r²SCAN with semicore states run on amorphous In-Ga-Zn oxide (In:Ga:Zn = 1:1:2), Zn atom (bonded to 4 O at 1.85 to 2.38 Å), defect-free, quenched sample 5 (remark: such values missed their lab check; a learned potential made the glass) finished: ⁶⁷Zn quadrupolar coupling constant C_Q = -41.6 MHz
HSE06 on r²SCAN geometries run on amorphous ternary oxide containing indium and zinc in a mole ratio of 1 to 3, Zn atom (bonded to 5 O; 3.85 Å from the defect) at interstitial H (charge -1; as a hydroxyl; nearest metals Zn at 2.2 Å, Zn at 2.4 Å, Zn at 2.4 Å, In at 2.6 Å and Zn at 2.7 Å) (remark: such values missed their lab check; a learned potential made the glass; it may ionize in a larger cell; metals trap two of the electrons, and in HSE06 such forms are almost never as stable as charge +1; includes a lasting rearrangement of the glass) finished: ⁶⁷Zn quadrupolar coupling constant C_Q = -13.2 MHz
LAK on r²SCAN geometries run on amorphous form of InGaZnO4, Zn atom (bonded to 5 O; to 6 O without the defect; 2.29 Å from the defect) at interstitial H (charge -1; as a hydroxyl; nearest metals Zn at 2.3 Å, Ga at 2.4 Å, Zn at 2.6 Å, Ga at 2.7 Å and Zn at 2.7 Å) (remark: such values missed their lab check; a learned potential made the glass; the structure isn't a minimum in HSE06; it may ionize in a larger cell; metals trap two of the electrons, and in HSE06 such forms are almost never as stable as charge +1; includes a lasting rearrangement of the glass; the sign means little, as η is near 1) finished: ⁶⁷Zn quadrupolar coupling constant C_Q = -22.6 MHz
r2SCAN run on amorphous In-Zn oxide (In:Zn = 1:5), Zn atom (bonded to 4 O; 3.53 Å from the defect) at interstitial H (charge +1; as a hydroxyl; nearest metals Zn at 2.4 Å, In at 2.8 Å, Zn at 2.8 Å, Zn at 2.8 Å and In at 2.9 Å) (remark: such values missed their lab check; a learned potential made the glass; includes a lasting rearrangement of the glass) finished: ⁶⁷Zn quadrupolar coupling constant C_Q = 29.7 MHz, electric-field-gradient (EFG) asymmetry η = 0.46
r2SCAN run on amorphous In-Ga-Zn oxide (In:Ga:Zn = 1:3:6), Zn atom (bonded to 4 O; 2.45 Å from the defect) at interstitial H (charge -1; as a hydroxyl; nearest metals Zn at 2.4 Å, Zn at 2.7 Å, In at 2.7 Å, In at 2.7 Å and In at 2.8 Å) (remark: such values missed their lab check; a learned potential made the glass; metals trap two of the electrons, and in HSE06 such forms are almost never as stable as charge +1; includes a lasting rearrangement of the glass; the sign means little, as η is near 1) finished: ⁶⁷Zn quadrupolar coupling constant C_Q = 20.3 MHz, electric-field-gradient (EFG) asymmetry η = 0.96
LAK on r²SCAN geometries run on amorphous In-Ga-Zn oxide (In:Ga:Zn = 3:1:2), Zn atom (bonded to 4 O at 1.92 to 2.02 Å), defect-free, quenched sample 1 (remark: such values missed their lab check; a learned potential made the glass; the sign means little, as η is near 1) finished: ⁶⁷Zn quadrupolar coupling constant C_Q = -11.3 MHz
HSE06 on r²SCAN geometries run on a-In–Ga–Zn–O with cation ratio In:Ga:Zn = 1:3:2, Zn atom (bonded to 4 O at 1.89 to 2.14 Å), quenched sample no. 4, free of defects (remark: such values missed their lab check; a learned potential made the glass) finished: ⁶⁷Zn quadrupolar coupling constant C_Q = -33.5 MHz
r²SCAN with semicore states run on amorphous ternary oxide containing indium and zinc in a mole ratio of 1 to 2, Zn atom (bonded to 4 O at 1.92 to 2.10 Å), quenched sample no. 2, free of defects (remark: such values missed their lab check; a learned potential made the glass) finished: ⁶⁷Zn quadrupolar coupling constant C_Q = 26.0 MHz
r2SCAN run on amorphous ternary oxide containing gallium and zinc in a mole ratio of 1 to 5, Zn atom (bonded to 4 O; 3.45 Å from the defect) at interstitial H (charge +1; as a hydroxyl; nearest metals Zn at 2.4 Å, Zn at 2.6 Å, Zn at 2.6 Å, Zn at 2.6 Å and Zn at 2.7 Å) (remark: such values missed their lab check; a learned potential made the glass) finished: ⁶⁷Zn quadrupolar coupling constant C_Q = 35.6 MHz, electric-field-gradient (EFG) asymmetry η = 0.50
r²SCAN with semicore states run on a-In–Ga–Zn–O with cation ratio In:Ga:Zn = 2:1:1, Zn atom (bonded to 4 O at 1.88 to 2.01 Å), quenched sample no. 4, free of defects (remark: such values missed their lab check; a learned potential made the glass) finished: ⁶⁷Zn quadrupolar coupling constant C_Q = -25.1 MHz
HSE06 on r²SCAN geometries run on a-In–Ga–Zn–O with cation ratio In:Ga:Zn = 4:2:3, Zn atom (bonded to 4 O; 3.05 Å from the defect) at interstitial H (charge -1; as H on metal; nearest metals In at 1.8 Å, Zn at 2.3 Å, In at 2.8 Å, Zn at 3.0 Å and Zn at 3.1 Å) (remark: such values missed their lab check; a learned potential made the glass; usually not the lowest form at this charge) finished: ⁶⁷Zn quadrupolar coupling constant C_Q = 30.1 MHz
HSE06 on r²SCAN geometries run on a-In–Ga–Zn–O with cation ratio In:Ga:Zn = 5:1:3, Zn atom (bonded to 5 O; 3.49 Å from the defect) at interstitial H (charge +1; as a hydroxyl; nearest metals Zn at 2.3 Å, In at 2.6 Å, In at 2.7 Å, In at 2.8 Å and In at 2.9 Å) (remark: such values missed their lab check; a learned potential made the glass) finished: ⁶⁷Zn quadrupolar coupling constant C_Q = -10.9 MHz